* amorphous Si3N4 with 4.3 NH2 and 4.3 NH per nm², reaction N-H* + SiH3(NSi2H6) → N-SiH3* + disilazane, 1.16 nm² cell, gas at 10 Pa: transition-state theory on r2SCAN+rVV10 (remark: this method missed its lab check on sticking probabilities; its edge-sharing tetrahedra may be unusually reactive; one patch of a glass that a learned potential made; the slab has a lower form; with estimated vibrations) log10 of the attempt frequency for reaction from the adsorbed state in s⁻¹ at 250 °C 12.1, base-10 logarithm of the unimolecular rate constant from the adsorbed state in s⁻¹ at 250 °C 3.0
* (111)-oriented CoSi2 with a bare surface ending in the atomic planes Si, Co, Si, intact adsorbed H2Se, adsorbate coverage of 0.91 per nm²: r2SCAN on r2SCAN+rVV10 geometries (remark: at best metastable, as a reacted form is lower) work function (WF) of the surface with the adsorbed species 4.66 eV
* gas-phase reaction Mg(dmae)2 → Mg(dmae) + dmae, dmae: 2-dimethylaminoethoxo: ωB97M-V//PBE0-D3(BJ) (remark: not checked against measurements) bond dissociation enthalpy (BDE) at 298 K 495.2 kJ/mol, Gibbs free energy change of the reaction at 298 K and 1 bar 430 kJ/mol, Gibbs free energy change of the reaction at 500 K and 1 bar 384 kJ/mol, Gibbs free energy change of the reaction at 700 K and 1 bar 337 kJ/mol
* ruthenium aluminide [Pm-3m, no. 221], sulfur interstitial migration, S2 pressure of 1 bar, dilute limit assumed, compound phases excluded: r2SCAN+rVV10 + harmonic transition-state theory on rescaled r2SCAN geometries and vibrations (remark: not checked against measurements) log₁₀[Φ/(atoms m⁻¹ s⁻¹)] at 100 °C -25.9, log₁₀[Φ/(atoms m⁻¹ s⁻¹)] at 400 °C -6.4, log₁₀[Φ/(atoms m⁻¹ s⁻¹)] at 800 °C 2.7
* amorphous InGaZnO4, O atom (bonded to 1 In, 1 Ga and 1 Zn; 3.98 Å from the defect) at an O vacancy holding one H (charge -1; as H on metal; the missing O was bonded to 1 In, 1 Ga and 1 Zn; nearest metals Ga at 1.4 Å, In at 1.7 Å, Zn at 2.2 Å, Zn at 3.3 Å and In at 3.5 Å): LAK on r2SCAN geometries (remark: such values missed their lab check; a learned potential made the glass; metals trap two of the electrons, and in HSE06 such forms are almost never as stable as charge +1) ¹⁷O NMR quadrupolar coupling parameter C_Q 5.36 MHz
* gas-phase reaction NbBr2 → NbBr + Br: a collision-limit estimate on PBE0-D3(BJ) (remark: not checked against measurements) log10 of an upper bound on the high-pressure rate constant in s⁻¹ at 200 °C -30.1, log10 of an upper bound on the high-pressure rate constant in s⁻¹ at 300 °C -22.1, log10 of an upper bound on the high-pressure rate constant in s⁻¹ at 400 °C -16.4
* amorphous Ta2O5 with 4.7 OH per nm², reaction O-H* + MoO2Cl2 → O-MoO2Cl* + HCl at a full inhibitor layer of trimethoxy(propyl)silane (bound by Si(nPr)(OMe)3 + H* → SiC5H13O2* + CH4O; 1.6 per nm²), 1.27 nm² cell, gas at 10 Pa: transition-state theory on r2SCAN+rVV10 (remark: not checked against measurements; one patch of a glass that a learned potential made; the slab has a lower form; with estimated vibrations) Arrhenius activation energy at 400 °C, relative to the adsorbed state 0.67 eV, log10 of the attempt frequency for reaction from the adsorbed state in s⁻¹ at 400 °C 13.2, base-10 logarithm of the unimolecular rate constant from the adsorbed state in s⁻¹ at 400 °C 8.2, log10 of the backward rate constant (s⁻¹) at 400 °C 10.6, log10 of the reactive sticking coefficient at 400 °C -2.6
* oxidative addition reaction IrCl3 + H2 → IrH2Cl3 in the gas phase: transition-state theory with Eckart tunneling on ωB97M-V//ωB97X-D3(BJ) (remark: this method missed its lab check on rates; a lower saddle may exist; needs a change of spin, so may be far slower; overstated, as the saddle lies below the reactants; may be far slower at low pressure; strong spin-orbit coupling is left out) log10 k (k in cm³ molecule⁻¹ s⁻¹, 100 °C, triplet path, high-pressure limit) -11.3, log10 k (k in cm³ molecule⁻¹ s⁻¹, 200 °C, triplet path, high-pressure limit) -11.3, log10 k (k in cm³ molecule⁻¹ s⁻¹, 300 °C, triplet path, high-pressure limit) -11.3, log10 k (k in cm³ molecule⁻¹ s⁻¹, 400 °C, triplet path, high-pressure limit) -11.3
* amorphous Al2O3 with 7.2 OH/nm², reaction [C6H6N]* + Mo(MeCp)(CO)2(NO) → [C6H6N]Mo(MeCp)(CO)(NO)* + CO (Mo(MeCp)(CO)2(NO) = dicarbonyl(methylcyclopentadienyl)(nitrosyl)molybdenum) at a full inhibitor layer of aniline (bound by aniline + OH* → C6H6N* + H2O; 4.5 per nm²), A = 1.11 nm², P = 10 Pa: transition-state theory on HSE06-D3(BJ)//r2SCAN+rVV10 (remark: not checked against measurements; from a constrained structure, not a true saddle; one patch of a glass that a learned potential made; the slab has a lower form; with estimated vibrations) Arrhenius activation energy at 250 °C, relative to the adsorbed state 4.90 eV, base-10 logarithm of the unimolecular rate constant from the adsorbed state in s⁻¹ at 250 °C -35.9, log10 of the reactive sticking coefficient at 250 °C -48.7
* gas-phase reaction AlBrCl2 → AlBrCl + Cl: a collision-limit estimate on PBE0-D3(BJ) with Lindemann falloff (remark: not checked against measurements) log10 of the upper limit to the rate constant in s⁻¹ at 300 °C in 100 Pa of N2 -28.3
* hydroxylated m-ZrO2(-111) slab carrying 4.5 bridging OH per nm², reaction C5H7O2* + H2 → Hacac + H* at a full inhibitor layer of acetylacetone (enol) (bound by Hacac + OH* → C5H7O2* + H2O; 3.0 per nm²), A = 1.33 nm², P = 10 Pa: transition-state theory on r2SCAN+rVV10 (remark: this method missed its lab check on layers' densities and losses) log10(k_des/s⁻¹) of the gaseous product at 250 °C 12.2, log10 of the reactive sticking coefficient at 250 °C -24.3
* ordered Hf0.5Zr0.5O2 [Pc, no. 7], aluminum substituting for zirconium complexed with nitrogen substituting for oxygen, alloy with ordered site occupancies, energetically preferred defect structure taken separately for each charge: DD-r2SCAN (remark: the supercell may bias an open shell's anisotropy; not checked against measurements) dE_f/dε_∥ ((001) biaxial strain, tension positive, charge state +3, EF = E_VBM) -62 meV/%, strain sensitivity of the charged-state formation energy at the VBM, q = +3, uniaxial tensile stress along [100], signed per unit tensile strain -59 meV/%